First-principles data

Crystal	Symmetry	System	Method	Remark	Result
tetragonal Pt-In compound PtIn$_4$	#125	(101) slab, t$_{film}$ = 4.3 Å	WC	doubtful	D(E) averaged from about 0.2 eV below to about 0.2 eV above E$_F$ 0.487 states/eV per atom
Ag6Al	R-3	(0001) surface, 7.0 Å film	MVS	doubtful	D(E) averaged from about 0.2 eV below to about 0.2 eV above E$_F$ 0.336 states/eV per atom
calcium zirconium nitride (CaZr$_5$N$_6$)	-	(010) surface slab, film thickness ~15 Å, {110}-oriented with respect to the parent cubic axes	DFT-r2SCAN	-	D(E) averaged from about 0.2 eV below to about 0.2 eV above E$_F$ 0.311 states/eV per atom
tetragonal Sr$_2$Fe$_2$OSe$_2$F$_2$	#139	(100) slab, t$_{film}$ = 8.0 Å	HSEsol	doubtful: the run may have ended in a false, metastable or unconverged electronic or spin state	D(E) averaged from about 0.2 eV below to about 0.2 eV above E$_F$ 0.108 states/eV per atom; spin polarisation of the electronic states near the Fermi level 50.20 %; largest atomic spin magnetic moment 3.370 μB
Y3Ag2Si4	C2/m	(010) surface, 6.3 Å film	DFT (LDA)	-	D(E) averaged from about 0.2 eV below to about 0.2 eV above E$_F$ 0.575 states/eV per atom
CaSc4Pd5	-	(110) film, about 9 Å thick (on the ordered crystal's own axes), with La for the outermost Ca	mBEEF	-	D(E) averaged from about 0.2 eV below to about 0.2 eV above E$_F$ 0.586 states/eV per atom
La-Ag-Al compound La$_6$Ag$_5$Al	-	(010) surface slab, film thickness ~8 Å, {110}-oriented with respect to the parent cubic axes	DFT-HSE06	-	D(E) averaged from about 0.2 eV below to about 0.2 eV above E$_F$ 0.737 states/eV per atom
orthorhombic VW$_2$GeSi$_5$	#42	(100) slab, t$_{film}$ = 4.5 Å	DFT-HSE06	-	D(E) averaged from about 0.2 eV below to about 0.2 eV above E$_F$ 0.389 states/eV per atom
manganese antimonide (Mn$_3$Sb)	-	(111) surface slab, around 9 angstroms thick, outermost manganese swapped out for nickel	DFT-r2SCAN	-	D(E) averaged from about 0.2 eV below to about 0.2 eV above E$_F$ 0.820 states/eV per atom; spin polarisation of the electronic states near the Fermi level -17.62 %; largest atomic spin magnetic moment 3.200 μB
tetragonal Rh-Ni compound Rh$_8$Ni	#139	(001) slab, t$_{film}$ = 7.5 Å	DFT-HSE06	-	D(E) averaged from about 0.2 eV below to about 0.2 eV above E$_F$ 1.212 states/eV per atom
orthorhombic Sc-Ta-Ru compound ScTa$_2$Ru	#71	(100) slab, t$_{film}$ = 9.5 Å	DFT-HSE06	-	D(E) averaged from about 0.2 eV below to about 0.2 eV above E$_F$ 0.796 states/eV per atom
In3PSb2	P-3m1	(11-20) surface, 4.0 Å film	DFT-PBEsol	-	D(E) averaged from about 0.2 eV below to about 0.2 eV above E$_F$ 0.091 states/eV per atom
tetragonal silver copper thallium chloride (AgCuTl$_2$Cl$_6$)	#139	(100) slab, t$_{film}$ = 13.7 Å	DFT-r2SCAN	-	D(E) averaged from about 0.2 eV below to about 0.2 eV above E$_F$ 0.218 states/eV per atom
tetragonal Sc-Hf-Rh compound ScHf$_4$Rh$_5$	#123	(110) slab, t$_{film}$ = 9.2 Å	DFT-PBEsol	-	D(E) averaged from about 0.2 eV below to about 0.2 eV above E$_F$ 0.598 states/eV per atom
Hf3N	P6322	-	optPBE-vdW	-	D(E) averaged from about 0.2 eV below to about 0.2 eV above E$_F$ 0.421 states/eV per atom
tetragonal Nb-Ni compound Nb$_8$Ni	#139	-	BEEF-vdW	-	D(E) averaged from about 0.2 eV below to about 0.2 eV above E$_F$ 1.022 states/eV per atom
monoclinic tantalum molybdenum sulfide (Ta$_2$Mo$_3$S$_{10}$)	#8	freestanding sheet, 1-layer	HSE06+D3(BJ)	-	D(E) averaged from about 0.2 eV below to about 0.2 eV above E$_F$ 0.219 states/eV per atom
tetragonal Sc-Zr-Co compound ScZr$_4$Co$_5$	#123	-	DFT (LDA)	-	D(E) averaged from about 0.2 eV below to about 0.2 eV above E$_F$ 1.122 states/eV per atom; largest atomic spin magnetic moment 0.002 μB
hexagonal U-Cu-Ga compound UCuGa	#194	(10$\bar{1}$0) slab, t$_{film}$ = 11.9 Å	DFT (LDA)	-	D(E) averaged from about 0.2 eV below to about 0.2 eV above E$_F$ 1.610 states/eV per atom; spin polarisation of the electronic states near the Fermi level 28.76 %; largest atomic spin magnetic moment 1.716 μB
triclinic Pd-Au-Ag compound Pd$_5$Au$_4$Ag$_2$	#2	(100) slab, t$_{film}$ = 14.3 Å	r2SCAN+SOC	-	D(E) averaged from about 0.2 eV below to about 0.2 eV above E$_F$ 0.456 states/eV per atom
tetragonal Ca-Zn-Ga compound CaZnGa$_3$	#119	(100) slab, t$_{film}$ = 6.2 Å	HSE12	doubtful	D(E) averaged from about 0.2 eV below to about 0.2 eV above E$_F$ 0.361 states/eV per atom
Ti4IrCu	-	(110) film, about 8 Å thick	DFT-PBEsol	-	D(E) averaged from about 0.2 eV below to about 0.2 eV above E$_F$ 1.111 states/eV per atom
tetragonal Ta-Ni-Al compound TaNi$_2$Al$_5$	#139	(100) slab, t$_{film}$ = 5.9 Å	SG4	-	D(E) averaged from about 0.2 eV below to about 0.2 eV above E$_F$ 0.446 states/eV per atom
rhombohedral Ba$_2$Pt$_6$SiAs	#166	(11$\bar{2}$0) slab, t$_{film}$ = 13.4 Å	DFT-r2SCAN	-	D(E) averaged from about 0.2 eV below to about 0.2 eV above E$_F$ 0.279 states/eV per atom